Simulation summary

| crystal | symmetry | system | method | ⟨d(C–O)⟩ over 2 O neighbors of the defect C [angstrom] |
|---|---|---|---|---|
| hafnium(IV) oxide | #29 | lanthanum–carbon defect pair (La_Hf–C_O), charge +1, at a 4-fold site of O, C1 symmetry | RPBE at r²SCAN's lattice | 1.514 |